O3-NaTiO2 in R-3m | r2SCAN+U | magnetic moment 0.00 μB per atom
BaCuTeF in P4/nmm | r2SCAN | magnetic moment 0.00 μB per atom
K1 Mn1 O2 in Pmmn | r2SCAN+U+rVV10 | magnetic moment 0.00 μB per atom
tetragonal MnFePd$_2$ in P4/mmm, No. 123 | r2SCAN | magnetic moment 0.00 μB per atom
Pr2GeCl2 in P-3m1 | PBE (remark: 4f moments left out) | magnetic moment 0.00 μB per atom
triclinic Fe$_3$CrO$_6$ in P1, No. 1 | r2SCAN+U | magnetic moment 0.20 μB per atom
tetragonal CaLa$_2$Pt$_2$ in P4/mbm, No. 127 | PBE | magnetic moment 0.00 μB per atom
Ti5As3 in P63/mcm | PBE | magnetic moment 0.00 μB per atom
Cs2TeO3 in P63 | PBE | magnetic moment 0.00 μB per atom
MgNi6O7 in R-3 | r2SCAN+rVV10 | magnetic moment 0.00 μB per atom
tetragonal Cu$_2$ZnSiSe$_4$ in I$\bar{4}$2m, No. 121 | r2SCAN+rVV10 | magnetic moment 0.00 μB per atom
BaSiO3 in Pbcm | r2SCAN+rVV10 | magnetic moment 0.00 μB per atom